First-principles data

In2Te5 [I4/m] ((001) biaxial strain, ε = -1.5%) was studied in DFT-r2SCAN, where its strain energy per atom equals 1.773 meV per atom and its average of the two in-plane principal stresses (tension taken as positive) equals -0.563 GPa.
Within DFT-PBEsol, ordered Mg0.5Zn0.5O [R3m] ([11-20] axis strained by -4.5%, remaining dimensions unchanged) is found to have a strain energy per atom of 17.25 meV per atom and an axial stress under uniaxial loading (tensile positive) of -10.26 GPa.
ordered Ga0.5Al0.5N [R3m] ((0001) biaxial strain, ε = -1%) was studied in DFT-r2SCAN, where its strain energy per atom equals 3.590 meV per atom and its average of the two in-plane principal stresses (tension taken as positive) equals -5.082 GPa.
Within DFT-r2SCAN, zinc-blende MgTe (under uniaxial strain of -3.6% in the [001] direction) is found to have a strain energy per atom of 2.830 meV per atom and an axial stress under uniaxial loading (tensile positive) of -0.715 GPa.
Tl2VF6 [Fm-3m] (under uniaxial strain of -0.8% in the [111] direction) was studied in MACE-MPA-0 (machine-learned potential), where its strain energy per atom equals 0.069 meV per atom and its axial stress under uniaxial loading (tensile positive) equals -0.144 GPa.
stannite Cu2ZnSiTe4 [I-42m] (-2.4% biaxial strain in the (100) plane) was studied in DFT-PBEsol, where its strain energy per atom equals 7.360 meV per atom and its average of the two in-plane principal stresses (tension taken as positive) equals -1.932 GPa.
LiNbO3-type ZnGeO3 [R3c] (+2% uniaxial strain along [11-20], other dimensions held) was studied in DFT-r2SCAN, where its strain energy per atom equals 4.814 meV per atom and its axial stress under uniaxial loading (tensile positive) equals 7.969 GPa.
zinc-blende ZnSe [F-43m] ((110) biaxial strain, ε = +2%) was studied in DFT-PBEsol, where its strain energy per atom equals 6.303 meV per atom and its average of the two in-plane principal stresses (tension taken as positive) equals 2.335 GPa.
Al3PAs2 [Imm2] ((001) biaxial strain, ε = +1.5%) was studied in DFT-r2SCAN, where its strain energy per atom equals 3.792 meV per atom and its average of the two in-plane principal stresses (tension taken as positive) equals 1.813 GPa.
MgO2 [Pa-3] (-1.5% biaxial strain in the (001) plane) was studied in PBEsol+D3(BJ), where its strain energy per atom equals 4.060 meV per atom and its average of the two in-plane principal stresses (tension taken as positive) equals -4.799 GPa.
Within MACE-MPA-0 (machine-learned potential), MoNiAl2 [Fm-3m] (+3% biaxial strain in the (001) plane, other dimensions held) is found to have a strain energy per atom of 23.62 meV per atom and an average of the two in-plane principal stresses (tension taken as positive) of 8.651 GPa.
Within r²SCAN+rVV10, zircon-type LuVO4 [I41/amd] (+1.6% biaxial strain in the (001) plane) is found to have a strain energy per atom of 5.546 meV per atom and an average of the two in-plane principal stresses (tension taken as positive) of 4.248 GPa.
Within DFT-PBEsol, rock-salt CdS (under uniaxial strain of -0.5% in the [110] direction) is found to have a strain energy per atom of 0.159 meV per atom and an axial stress under uniaxial loading (tensile positive) of -0.484 GPa.
AgAlO2 [Pna21] (-1.2% biaxial strain in the (001) plane) was studied in DFT-PBEsol, where its strain energy per atom equals 1.705 meV per atom and its average of the two in-plane principal stresses (tension taken as positive) equals -1.853 GPa.
Within DFT-PBEsol, Cd4HgSSe4 [R3m] ((0001) biaxial strain, ε = +0.8%) is found to have a strain energy per atom of 0.957 meV per atom and an average of the two in-plane principal stresses (tension taken as positive) of 0.693 GPa.
In4AlP4Sb [Imm2] ([010] axis strained by +1.5%, remaining dimensions unchanged) was studied in GFN1-xTB (tight binding), where its strain energy per atom equals 1.763 meV per atom and its axial stress under uniaxial loading (tensile positive) equals 1.433 GPa.
Within mBEEF, LiMgH3 [R3c] (under +0.75% shear between [11-20] and [1-100]) is found to have a strain energy per atom of 0.079 meV per atom and a shear stress of 0.289 GPa.
Within PET-OMat-S (machine-learned potential), zincite (ZnO) (under +2.25% shear between [0001] and [1-100]) is found to have a strain energy per atom of 0.839 meV per atom and a shear stress of 0.936 GPa.
Within MS0, PdSn2 [Fm-3m] (under uniaxial strain of -3% in the [001] direction) (remark: doubtful) is found to have a strain energy per atom of 6.513 meV per atom.
Within rVV10, 1T-HfSe2 (under uniaxial strain of -1.6% in the [1-100] direction) is found to have a strain energy per atom of 2.200 meV per atom and an axial stress under uniaxial loading (tensile positive) of -1.711 GPa.
Within mBEEF, delafossite AgInO2 [R-3m] (-3% uniaxial strain along [11-20]) is found to have a strain energy per atom of 6.484 meV per atom and an axial stress under uniaxial loading (tensile positive) of -4.242 GPa.
ε-Ti2N [P42/mnm] (-1% biaxial strain in the (110) plane) was studied in MACE-MPA-0 (machine-learned potential), where its strain energy per atom equals 3.510 meV per atom and its average of the two in-plane principal stresses (tension taken as positive) equals -4.658 GPa.
Within PET-MAD-S 1.6 (machine-learned potential), Ge2Si [I41/amd] (+2% biaxial strain in the (110) plane, other dimensions held) is found to have a strain energy per atom of 8.710 meV per atom and an average of the two in-plane principal stresses (tension taken as positive) of 3.048 GPa.
Within MACE-MPA-0 (machine-learned potential), Co2GaGe [Fm-3m] (+4.5% biaxial strain in the (001) plane, other dimensions held) is found to have a strain energy per atom of 47.32 meV per atom and an average of the two in-plane principal stresses (tension taken as positive) of 11.99 GPa.
Within DFT-r2SCAN, SiC [Imm2] ((010) in-plane biaxial strain of +2.25%, no out-of-plane cell relaxation) is found to have a strain energy per atom of 17.07 meV per atom and an average of the two in-plane principal stresses (tension taken as positive) of 10.72 GPa.
HfSn2PtS8 [C2/m] (+3% biaxial strain in the (100) plane) was studied in BEEF-vdW, where its strain energy per atom equals 7.449 meV per atom and its average of the two in-plane principal stresses (tension taken as positive) equals 1.645 GPa.
tungstenite (WS2) [P6_3/mmc] ([1-100] axis strained by +2%, remaining dimensions unchanged) was studied in optB86b-vdW, where its strain energy per atom equals 5.095 meV per atom and its axial stress under uniaxial loading (tensile positive) equals 4.586 GPa.
ScCa2BiO6 [R3] (under +3.38% shear between [0001] and [11-20]) was studied in PET-OMat-S (machine-learned potential), where its strain energy per atom equals 3.169 meV per atom and its shear stress equals 2.175 GPa.
Within DFT-PBEsol, ordered GaP0.5Sb0.5 [R3m] ((0001) biaxial strain, ε = +1.2%) is found to have a strain energy per atom of 2.976 meV per atom and an average of the two in-plane principal stresses (tension taken as positive) of 1.611 GPa.
rhombohedral BaTiO3 [R3m] (under uniaxial strain of +0.75% in the [11-20] direction) was studied in DFT-PBEsol, where its strain energy per atom equals 0.354 meV per atom and its axial stress under uniaxial loading (tensile positive) equals 1.115 GPa.
NaYO2 [P6_3/mmc] (under uniaxial strain of +1% in the [11-20] direction) was studied in PET-OMat-S (machine-learned potential), where its strain energy per atom equals 0.815 meV per atom and its axial stress under uniaxial loading (tensile positive) equals 1.828 GPa.
rock-salt SrO (under uniaxial strain of +0.5% in the [110] direction) was studied in rigid-ion Morse (force field), where its strain energy per atom equals 0.116 meV per atom and its axial stress under uniaxial loading (tensile positive) equals 0.437 GPa.